DFT results

| compound | symmetry | method | energy separation to the next valence band of the same spin [eV] |
|---|---|---|---|
| K2WBr4F2 | No. 12 | r²SCAN+U+rVV10 | 0.53 |